Computed values

- Ge2BiSbTe5 [Cm, No. 8]: r2SCAN (remark: doubtful: it includes the strain energy of another functional's geometry) E_f -0.1 eV per atom